A Ga atom (bonded to 6 O at 1.89 to 2.17 Å) in amorphous Ga2O3 (defect-free, quenched sample 2) was studied in HSE06 on r2SCAN geometries (remark: such values missed their lab check; a learned potential made the glass), where its quadrupole coupling C_Q of ⁷¹Ga equals -12.1 MHz.
A Ga atom (bonded to 4 O; to 5 O without the defect; 3.11 Å from the defect) at interstitial H (charge -1; as a hydroxyl; nearest metals Ga at 2.4 Å, Zn at 2.5 Å, Zn at 2.5 Å, Zn at 2.9 Å and Ga at 3.1 Å) in low-density a-InGaZnO4 (ρ = 5.53 g/cm³) was studied in DFT (r2SCAN) (remark: such values missed their lab check; a learned potential made the glass; it may ionize in a larger cell; metals trap two of the electrons, and in HSE06 such forms are almost never as stable as charge +1; includes a lasting rearrangement of the glass), where its quadrupole coupling C_Q of ⁷¹Ga equals 12.8 MHz and its field-gradient asymmetry η equals 0.43.
A Ga atom (bonded to 4 O; 3.37 Å from the defect) at an O vacancy holding two H (charge +2; as one H on metal and a hydroxyl; the missing O was bonded to 2 In and 1 Ga; nearest metals Ga at 1.9 Å, In at 2.3 Å, In at 2.3 Å, Ga at 3.6 Å and In at 3.7 Å) in amorphous In-Ga-O with In:Ga = 1:1 was studied in DFT (r2SCAN) (remark: such values missed their lab check; a learned potential made the glass), where its quadrupole coupling C_Q of ⁷¹Ga equals 26.6 MHz and its field-gradient asymmetry η equals 0.19.
Within DFT (r2SCAN), a Ga atom (bonded to 5 O; 3.91 Å from the defect) at an O vacancy holding one H (charge +1; as H on metal; the missing O was bonded to 3 Ga; nearest metals Ga at 1.8 Å, Ga at 1.8 Å, Ga at 2.2 Å, Ga at 3.5 Å and Ga at 3.9 Å) in amorphous In-Ga-O with In:Ga = 1:5 (remark: such values missed their lab check; a learned potential made the glass) is found to have a quadrupole coupling C_Q of ⁷¹Ga of -9.6 MHz and a field-gradient asymmetry η of 0.79.
Within LAK on r2SCAN geometries, a Ga atom (bonded to 4 O; 3.44 Å from the defect) at an O vacancy holding one H (charge +1; as H on metal; the missing O was bonded to 2 In and 2 Zn; nearest metals Zn at 1.8 Å, In at 2.2 Å, Zn at 2.6 Å, In at 3.1 Å and Ga at 3.1 Å) in amorphous oxide with a metal composition of In:Ga:Zn = 3:1:1 (remark: such values missed their lab check; a learned potential made the glass) is found to have a quadrupole coupling C_Q of ⁷¹Ga of 9.7 MHz.
Within HSE06 on r2SCAN geometries, a Ga atom (bonded to 5 O at 1.88 to 2.04 Å) in amorphous oxide with a metal composition of In:Ga:Zn = 1:2:1 (melt-quench model no. 2, without defects) (remark: such values missed their lab check; a learned potential made the glass) is found to have a quadrupole coupling C_Q of ⁷¹Ga of 7.8 MHz.
Within HSE06 on r2SCAN geometries, a Ga atom (neighbours O at 1.84, 1.89, 2.03 and 2.13 Å; H at 1.62 Å; nearest metal Zn at 2.83 Å; 1.62 Å from the defect) at an O vacancy holding one H (charge +1; as H on metal; the missing O was bonded to 3 Ga and 1 Zn; nearest metals Ga at 1.8 Å, Ga at 2.2 Å, Ga at 2.3 Å, Zn at 2.3 Å and Ga at 2.9 Å) in amorphous oxide with a metal composition of In:Ga:Zn = 1:3:2 (remark: such values missed their lab check; a learned potential made the glass; the sign means little, as η is near 1) is found to have a quadrupole coupling C_Q of ⁷¹Ga of 21.8 MHz and a field-gradient asymmetry η of 0.90.
Within LAK on r2SCAN geometries, a Ga atom (bonded to 4 O; 3.77 Å from the defect) at an O vacancy holding two H (charge 0; as two H on metals; the missing O was bonded to 2 Ga and 2 Zn; nearest metals Ga at 1.9 Å, Zn at 2.3 Å, Zn at 2.7 Å, Zn at 3.0 Å and Ga at 3.0 Å) in amorphous Ga-Zn oxide (Ga:Zn = 1:1) (remark: such values missed their lab check; a learned potential made the glass) is found to have a quadrupole coupling C_Q of ⁷¹Ga of 14.0 MHz.
Within HSE06 on r2SCAN geometries, a Ga atom (bonded to 5 O; 3.71 Å from the defect) at an O vacancy holding one H (charge +1; as H on metal; the missing O was bonded to 1 In and 2 Ga; nearest metals Ga at 1.9 Å, In at 2.5 Å, Ga at 2.9 Å, Ga at 2.9 Å and Ga at 3.3 Å) in amorphous oxide with a metal composition of In:Ga:Zn = 1:4:1 (remark: such values missed their lab check; a learned potential made the glass; the sign means little, as η is near 1) is found to have a quadrupole coupling C_Q of ⁷¹Ga of 14.0 MHz.
A Ga atom (bonded to 4 O; 3.27 Å from the defect) at an O vacancy holding two H (charge +2; as one H on metal and a hydroxyl; the missing O was bonded to 1 Ga and 2 Zn; nearest metals Ga at 1.8 Å, Zn at 1.9 Å, Zn at 2.9 Å, Ga at 3.3 Å and Zn at 3.4 Å) in amorphous oxide with a metal composition of In:Ga:Zn = 1:1:4 was studied in HSE06 on r2SCAN geometries (remark: such values missed their lab check; a learned potential made the glass), where its quadrupole coupling C_Q of ⁷¹Ga equals -8.9 MHz.